DFT results

Formula, Case, Method, Remark, "Al 2p3/2 core ionization energy (relative to the vacuum level of the surface with no adsorbate, calibrated using one experimental peak) [eV]"
pristine α-Al₂O₃(0001), "surface Al atom (bonded to 3 O, and to F of the adsorbate; 0.7 Å above the adsorbate-free surface's top heavy atom; one of 2 alike) beside reacted MoF6 (split into F4Mo (on Al and O) and 2 × F (on Al)), 0.73 nm⁻² coverage", HSE06 ΔSCF on r2SCAN+rVV10 geometries, "its lab check passed, but had no case like this; its calibration, in a metal, may not carry over; other products may be lower", 78.85